When the aqueous Si(OH)F2-OSiH3 + OH⁻ reaction (Si–O cleavage, SiO2 cluster model) (4 further explicit waters, etchant at 1 mol/L, associative path) is calculated with r²SCAN-D4/SMD//B3LYP-D4 (remark: this method missed its lab check), the ΔG(separated reactants → reactant complex) at 25 °C is -40.7 kJ/mol, the G_rel of the Si–O bond-forming, H-transfer transition state TS1 (25 °C, zero at separated reactants) is 4.2 kJ/mol, the Gibbs energy change from the separated reactants to the first intermediate (adduct) at 25 °C is 3.1 kJ/mol, the G_rel of intermediate 2 (adduct, 25 °C, reference: reactants at infinite separation) is -55.3 kJ/mol, the Gibbs free energy of TS3 (Si-O bond cleavage) relative to the separated reactants at 25 °C is -2.2 kJ/mol and the G(product complex) − G(separated reactants) at 25 °C is -38.1 kJ/mol.
When the aqueous cleavage of the Si-Si bond of SiHF2-SiH3 (a cluster model of silicon) by water (helped by H3PO4) (3 further explicit waters, etchant at 1 mol/L, associative path) is calculated with LC-ωPBE-D3(BJ)/SMD//B3LYP-D4 (remark: this method missed its lab check), the ΔG(separated reactants → reactant complex) at 25 °C is 15.3 kJ/mol, the G_rel of the Si–O bond-forming, H-transfer transition state TS1 (25 °C, zero at separated reactants) is 44.7 kJ/mol, the relative Gibbs energy of the intermediate adduct (25 °C, separated reactants taken as zero) is 27.8 kJ/mol, the relative Gibbs free energy of transition state 2 at 25 °C (Si–Si bond cleavage and H transfer, separated reactants taken as zero) is 110.9 kJ/mol and the G(product complex) − G(separated reactants) at 25 °C is -91.2 kJ/mol.
When the Si–C bond-breaking reaction of SiF3-C(SiH3)3 (a cluster modeling SiC or SiCO) with HF2⁻ in water (3 further explicit waters, etchant at 1 mol/L, associative path) is calculated with LC-ωPBE-D3(BJ)/SMD//B3LYP-D4 (remark: this method missed its lab check), the ΔG(separated reactants → reactant complex) at 25 °C is 35.1 kJ/mol, the Gibbs energy change from the separated reactants to the first intermediate (adduct) at 25 °C is 5.2 kJ/mol, the Gibbs energy change from the separated reactants to transition state 2 (formation of the Si–F bond accompanied by hydrogen transfer) at 25 °C is 19.3 kJ/mol, the G_rel of intermediate 2 (adduct, 25 °C, reference: reactants at infinite separation) is 11.0 kJ/mol, the ΔG(isolated reactants → IM3) at 25 °C (bond broken and new group on the center in IM3) is 94.4 kJ/mol and the G(product complex) − G(separated reactants) at 25 °C is -104.0 kJ/mol.
When aqueous-phase Si–N bond cleavage by H2O in the silicon nitride model cluster SiF3-NHSiH3 (no further explicit waters, etchant at 1 mol/L, associative path) is calculated with ωB97M-V/C-PCM//B3LYP-D4 (remark: this method missed its lab check), the ΔG(separated reactants → reactant complex) at 25 °C is 12.9 kJ/mol, the G_rel of the Si–O bond-forming, H-transfer transition state TS1 (25 °C, zero at separated reactants) is 103.8 kJ/mol, the relative Gibbs energy of the intermediate adduct (25 °C, separated reactants taken as zero) is -24.9 kJ/mol, the G(TS2) − G(separated reactants) for the Si–N bond-breaking step at 25 °C is -9.1 kJ/mol and the G(product complex) − G(separated reactants) at 25 °C is -13.7 kJ/mol.
When the aqueous cleavage of the Si-O bond of Si(OSiH3)(CH3)2-OSiH3 (a cluster model of a low-k organosilicate) by HF with H3PO4 (3 further explicit waters, etchant at 1 mol/L, its parts already together, associative path) is calculated with PBE0-D3(BJ)/SMD//B3LYP-D4 (remark: this method missed its lab check), the ΔG(separated reactants → reactant complex) at 25 °C is 26.8 kJ/mol, the G_rel of the Si–F bond-forming, H-transfer transition state TS1 (25 °C, zero at separated reactants) is 88.3 kJ/mol, the relative Gibbs energy of the intermediate adduct (25 °C, separated reactants taken as zero) is 84.4 kJ/mol and the G(product complex) − G(separated reactants) at 25 °C is 13.0 kJ/mol.
We ran ωB97M-V/C-PCM//B3LYP-D4 on the aqueous cleavage of the Al-O bond of Al(OH)2(H2O)-OAl(OH)2(H2O) (a cluster model of Al2O3) by H2O2 (keeping its O-O bond) (3 further explicit waters, etchant at 1 mol/L, a path on which the metal first binds the new group) (remark: this method missed its lab check; includes the metal's uptake of water; the metal may hold too few waters; forms with a further bridge, which can be much lower, were left out) and found that its ΔG(separated reactants → reactant complex) at 25 °C is -27.6 kJ/mol, its Gibbs free energy of the second intermediate (bond intact, new non-water ligand on the metal) relative to the separated reactants at 25 °C is -23.6 kJ/mol and its Gibbs free energy change from the isolated reactants to the third transition state (coupled Al-O cleavage and H transfer) at 25 °C is 25.8 kJ/mol.
We ran DLPNO-CCSD(T)/CBS//B3LYP-D4 plus ωB97M-V/SMD solvation on the aqueous cleavage of the Si-Si bond of SiH3-SiH3 (a cluster model of silicon) by HF (no further explicit waters, etchant at 1 mol/L, direct path with no adduct) (remark: this method missed its lab check) and found that its ΔG(separated reactants → reactant complex) at 25 °C is 17.2 kJ/mol, its G_rel(TS) referenced to separated reactants, Si-F bond making, Si-Si bond breaking plus H transfer, 25 °C is 200.9 kJ/mol and its G(product complex) − G(separated reactants) at 25 °C is -87.2 kJ/mol.
We ran PBE0-D3(BJ)/SMD//B3LYP-D4 on the aqueous oxidation of the Si-H bond of Si-H at a corner of a ten-atom cage cut from silicon and capped with H, as on a (111) face (a cluster model of silicon) by peracetic acid with HF (3 further explicit waters, etchant at 1 mol/L, its parts already together, one-step oxidation) (remark: this method missed its lab check) and found that its ΔG(separated reactants → reactant complex) at 25 °C is 20.3 kJ/mol, its transition-state free energy at 25 °C referenced to infinitely separated reactants (Si–O and H–O bonds formed, Si–H and O–O bonds broken, 2 H transferred) is 114.3 kJ/mol and its G(product complex) − G(separated reactants) at 25 °C is -382.2 kJ/mol.
When the H2F3⁻ pathway for Si–N cleavage of the SiO_xN_y model cluster Si(OSiH3)3-NHSiH3 in water (3 further explicit waters, etchant at 1 mol/L, associative path) is calculated with LC-ωPBE-D3(BJ)/SMD//B3LYP-D4 (remark: this method missed its lab check), the ΔG(separated reactants → reactant complex) at 25 °C is 31.9 kJ/mol, the ΔG_TS1 vs. isolated reactants (Si–F bond making plus 2 H transfers, T = 25 °C) is 59.1 kJ/mol, the Gibbs energy change from the separated reactants to the first intermediate (adduct) at 25 °C is 38.7 kJ/mol, the free energy of the hydrogen-transfer transition state TS2 with respect to the isolated reactants at 25 °C is 48.0 kJ/mol, the G_rel of intermediate 2 (adduct, 25 °C, reference: reactants at infinite separation) is 6.7 kJ/mol and the Gibbs free energy of TS3 (Si-N bond cleavage) relative to the separated reactants at 25 °C is 24.5 kJ/mol.
When the oxidation by HO2⁻(aq) of the Si-C bond of the Si(OSiH3)2(OH)-CH3 cluster, a model of low-k organosilicate (3 further explicit waters, etchant at 1 mol/L, multistep oxidation) is calculated with PBE0-D3(BJ)/SMD//B3LYP-D4 (remark: this method missed its lab check), the ΔG(separated reactants → reactant complex) at 25 °C is -8.7 kJ/mol, the ΔG_TS1 relative to the sum of the isolated reactants (Si–O bond making, T = 25 °C) is 41.5 kJ/mol, the relative Gibbs energy of the intermediate adduct (25 °C, separated reactants taken as zero) is 30.3 kJ/mol, the ΔG(TS2) relative to separated reactants at 25 °C, C–O forms, Si–C breaks, O–O breaks and H transfers is 108.2 kJ/mol and the G(product complex) − G(separated reactants) at 25 °C is -340.9 kJ/mol.
We ran LC-ωPBE-D3(BJ)/SMD//B3LYP-D4 on the aqueous cleavage of the Si-Si bond of Si(SiH3)(OH)2-SiH3 (a cluster model of silicon) by water (2 further explicit waters, in pure water, direct path with no adduct) (remark: this method missed its lab check) and found that its ΔG(separated reactants → reactant complex) at 25 °C is 11.6 kJ/mol, its Gibbs free energy of the first transition state (Si-O bond formation and Si-Si bond cleavage) relative to the separated reactants at 25 °C is 111.3 kJ/mol, its Gibbs free energy of the intermediate (bond cleaved, new group on the central atom) relative to the separated reactants at 25 °C is 100.8 kJ/mol, its free energy of the hydrogen-transfer transition state TS2 with respect to the isolated reactants at 25 °C is 102.2 kJ/mol and its G(product complex) − G(separated reactants) at 25 °C is -84.0 kJ/mol.
We ran ωB97M-V/SMD//B3LYP-D4 on the Ge-Ge bond of the germanium cluster model GeH(GeH3)2-GeH3 undergoing oxidation by peroxyacetic acid plus HF in aqueous solution (3 further explicit waters, etchant at 1 mol/L, its parts already together, one-step oxidation) (remark: this method missed its lab check) and found that its ΔG(separated reactants → reactant complex) at 25 °C is 15.7 kJ/mol and its G(product complex) − G(separated reactants) at 25 °C is -329.8 kJ/mol.
When the aqueous cleavage of the Si-N bond of Si(OH)3-NHSiH3 (a cluster model of silicon nitride) by acid hydrolysis with H3O⁺ (2 further explicit waters, etchant at 1 mol/L, associative path) is calculated with PBE0-D3(BJ)/SMD//B3LYP-D4 (remark: this method missed its lab check), the ΔG(separated reactants → reactant complex) at 25 °C is 10.3 kJ/mol, the ΔG_TS1 relative to the sum of the isolated reactants (Si–O bond making, T = 25 °C) is 27.5 kJ/mol, the relative Gibbs energy of the intermediate adduct (25 °C, separated reactants taken as zero) is 10.0 kJ/mol, the Gibbs free energy of TS2 (Si–N bond cleavage with H transfer) relative to the separated reactants at 25 °C is 35.9 kJ/mol and the G(product complex) − G(separated reactants) at 25 °C is -44.8 kJ/mol.
We ran ωB97M-V/SMD//B3LYP-D4 on hydrolytic Ge–Si cleavage facilitated by aqueous ethylenediamine in a GeH2(SiH3)-SiH3 cluster representing SiGe (3 further explicit waters, etchant at 1 mol/L, direct path with no adduct) (remark: this method missed its lab check) and found that its ΔG(separated reactants → reactant complex) at 25 °C is 23.9 kJ/mol.
When the aqueous cleavage of the Sn-O bond of Sn(OH)3-OGa(OH)2(H2O) (a cluster model of an oxide of In, Ga, Zn or Sn, such as IGZO or ITO) by HF with H3O⁺ (3 further explicit waters, etchant at 1 mol/L, its parts already together, a path on which the metal first binds the new group) is calculated with PBE0-D3(BJ)/SMD//B3LYP-D4 (remark: this method missed its lab check; includes the metal's uptake of water; the metal may hold too few waters; forms with a further bridge, which can be much lower, were left out), the ΔG(separated reactants → reactant complex) at 25 °C is -85.5 kJ/mol, the ΔG_TS1 relative to the sum of the isolated reactants (Sn–F bond making, T = 25 °C) is -60.8 kJ/mol, the Gibbs free energy of the second intermediate (bond intact, new non-water ligand on the metal) relative to the separated reactants at 25 °C is -69.2 kJ/mol and the Gibbs free energy of TS3 (Sn-O bond cleavage) relative to the separated reactants at 25 °C is -51.1 kJ/mol.
When the aqueous cleavage of the Si-Si bond of Si(SiH3)2(OH)-SiH3 (a cluster model of silicon) by NH3 (3 further explicit waters, etchant at 1 mol/L, associative path) is calculated with DLPNO-CCSD(T)/CBS//B3LYP-D4 plus ωB97M-V/SMD solvation (remark: this method missed its lab check), the ΔG(separated reactants → reactant complex) at 25 °C is 21.8 kJ/mol, the Gibbs energy change from the separated reactants to the first intermediate (adduct) at 25 °C is 63.3 kJ/mol, the G(INT2) − G(separated reactants) at 25 °C (bond broken, new group on the center) is 118.0 kJ/mol, the free energy of the H-transfer transition state TS3 relative to the isolated reactants at 25 °C is 117.3 kJ/mol and the G(product complex) − G(separated reactants) at 25 °C is -23.6 kJ/mol.
We ran LC-ωPBE-D3(BJ)/SMD//B3LYP-D4 on the aqueous cleavage of the Si-Si bond of SiF3-SiH2CH3 (a cluster model of carbon-doped silicon) by water (3 further explicit waters, in pure water, associative path) (remark: this method missed its lab check) and found that its ΔG(separated reactants → reactant complex) at 25 °C is 23.2 kJ/mol, its ΔG_TS1 relative to the sum of the isolated reactants (Si–O bond making, T = 25 °C) is 22.3 kJ/mol, its Gibbs energy change from the separated reactants to the first intermediate (adduct) at 25 °C is 16.6 kJ/mol, its ΔG_TS2 relative to the free reactants (Si-O bond forming, T = 25 °C) is 47.8 kJ/mol, its G_rel of intermediate 2 (adduct, 25 °C, reference: reactants at infinite separation) is 39.3 kJ/mol and its Gibbs energy of the third transition state relative to the separated reactants (Si-Si breaks and H transfer, 25 °C) is 132.6 kJ/mol.
We ran ωB97M-V/C-PCM//B3LYP-D4 on Ge-Si bond breaking by H2O in the water-solvated Ge(SiH3)(OH)F-SiH3 cluster model of SiGe (3 further explicit waters, in pure water, associative path) (remark: this method missed its lab check) and found that its ΔG(separated reactants → reactant complex) at 25 °C is 16.5 kJ/mol, its Gibbs energy change from the separated reactants to the first intermediate (adduct) at 25 °C is 70.9 kJ/mol, its G(TS2) − G(separated reactants) for the Ge–Si bond-breaking step at 25 °C is 166.5 kJ/mol, its G(INT2) − G(separated reactants) at 25 °C (bond broken, new group on the center) is 169.3 kJ/mol and its G(product complex) − G(separated reactants) at 25 °C is -11.4 kJ/mol.
When the aqueous cleavage of the Si-H bond of SiH(CH3)2-H (a cluster model of hydrogen-rich SiC or SiCO) by water (3 further explicit waters, in pure water, direct path with no adduct) is calculated with ωB97M-V/C-PCM//B3LYP-D4 (remark: this method missed its lab check), the ΔG(separated reactants → reactant complex) at 25 °C is 28.6 kJ/mol, the free energy barrier measured from the isolated reactants at 25 °C for forming Si–O and breaking Si–H with 4 H transfers is 157.6 kJ/mol and the G(product complex) − G(separated reactants) at 25 °C is -57.9 kJ/mol.
When the aqueous cleavage of the Si-O bond of Si(OH)3-OSi(OH)3 (a cluster model of SiO2) by H3PO4 (4 further explicit waters, etchant at 1 mol/L, associative path) is calculated with PBE0-D3(BJ)/SMD//B3LYP-D4 (remark: this method missed its lab check), the ΔG(separated reactants → reactant complex) at 25 °C is -1.6 kJ/mol, the G_rel of the Si–O bond-forming, H-transfer transition state TS1 (25 °C, zero at separated reactants) is 54.5 kJ/mol, the relative Gibbs energy of the intermediate adduct (25 °C, separated reactants taken as zero) is 29.8 kJ/mol, the Gibbs free energy ΔG at 25 °C of the second transition state, involving cleavage of the Si–O bond and 4 hydrogen transfers, referenced to infinitely separated reactants is 63.1 kJ/mol and the G(product complex) − G(separated reactants) at 25 °C is 3.5 kJ/mol.
We ran PBE0-D3(BJ)/SMD//B3LYP-D4 on the aqueous InCl2(H2O)-OIn(OH)2(H2O) + OH⁻ reaction (In–O cleavage, In2O3 cluster model) (3 further explicit waters, etchant at 1 mol/L, hydrolysis) (remark: this method missed its lab check; includes the metal's uptake of water; the metal may hold too few waters; forms with a further bridge, which can be much lower, were left out) and found that its ΔG(separated reactants → reactant complex) at 25 °C is -57.9 kJ/mol, its relative Gibbs free energy of the In–O cleavage TS at 25 °C (separated reactants = 0) is -35.1 kJ/mol and its G(product complex) − G(separated reactants) at 25 °C is -37.2 kJ/mol.
We ran ωB97M-V/SMD//B3LYP-D4 on the aqueous oxidation of the Si-Ge bond of SiH2-Ge on an edge of a ten-atom cage cut from silicon and capped with H, as on a (100) face, with Si elsewhere (a cluster model of SiGe) by HO2⁻ (3 further explicit waters, etchant at 1 mol/L, multistep oxidation) (remark: this method missed its lab check) and found that its ΔG(separated reactants → reactant complex) at 25 °C is 17.4 kJ/mol, its ΔG_TS1 relative to the sum of the isolated reactants (Si–O bond making, T = 25 °C) is 33.8 kJ/mol, its relative Gibbs energy of the intermediate adduct (25 °C, separated reactants taken as zero) is 5.0 kJ/mol, its ΔG(TS2) vs. separated reactants (Ge–O forming, Si–Ge and O–O breaking, 25 °C) is 45.8 kJ/mol and its G(product complex) − G(separated reactants) at 25 °C is -382.8 kJ/mol.
When the water-phase oxidation of Si-Si in the silicon model cluster SiHF2-SiH3 by peroxyacetic acid with HF (3 further explicit waters, etchant at 1 mol/L, its parts already together, multistep oxidation) is calculated with ωB97M-V/C-PCM//B3LYP-D4 (remark: this method missed its lab check), the ΔG(separated reactants → reactant complex) at 25 °C is 20.3 kJ/mol, the ΔG_TS1 vs. isolated reactants (Si–O bond making plus 3 H transfers, T = 25 °C) is 42.3 kJ/mol, the relative Gibbs energy of the intermediate adduct (25 °C, separated reactants taken as zero) is 42.2 kJ/mol, the ΔG(25 °C) for separated reactants → TS2 (Si–Si and O–O cleavage with Si–O formation and H transfer) is 64.8 kJ/mol and the G(product complex) − G(separated reactants) at 25 °C is -539.6 kJ/mol.
When HF-induced Si–C bond scission in Si(OH)3–CH3 (low-k OSG cluster model) in water (no further explicit waters, etchant at 1 mol/L, associative path) is calculated with PBE0-D3(BJ)/SMD//B3LYP-D4 (remark: this method missed its lab check), the ΔG(separated reactants → reactant complex) at 25 °C is 0.5 kJ/mol, the G_rel of the Si–F bond-forming, H-transfer transition state TS1 (25 °C, zero at separated reactants) is 100.6 kJ/mol, the relative Gibbs energy of the intermediate adduct (25 °C, separated reactants taken as zero) is 59.8 kJ/mol, the ΔG of TS2 vs. separated reactants (Si–C cleavage + H transfer, 25 °C) is 152.4 kJ/mol and the G(product complex) − G(separated reactants) at 25 °C is -105.4 kJ/mol.